amorphous Si3N4 with 4.3 NH2 and 4.3 NH per nm², F atom (in HF, which has no bond to the surface; bonded to H; accepting an H bond from N, donating an H bond to F) of reacted NF3 (split into N2 (with N from the slab, with no bond to the surface), 2 × F (on Si) and HF (with H from the slab, with no bond to the surface)), coverage 0.86 per nm²
functional: r²SCAN+rVV10
remark: one small patch, and a learned potential made the glass; the surface is metastable, as it has a lower form; other products may be lower
F–H bond length: 0.96 Å
d(H···A) of the H-bond accepted from N: 2.12 Å
length of the hydrogen bond donated to fluorine, measured between H and the acceptor: 1.48 Å
vertical position with respect to the top non-H surface atom prior to adsorption: -0.3 Å

hydrogen-passivated Si(111) surface with one H per outermost Si atom, F atom (in HF, which has no bond to the surface; bonded to H; donating an H bond to F) of reacted XeF2 (split into Xe (with no bond to the surface), F (on Si) and HF (with H from the slab, with no bond to the surface)), coverage 0.87 per nm²
functional: r²SCAN+rVV10
remark: other products may be lower
F–H bond length: 0.93 Å
length of the hydrogen bond donated to fluorine, measured between H and the acceptor: 1.72 Å
vertical position with respect to the top non-H surface atom prior to adsorption: 3.0 Å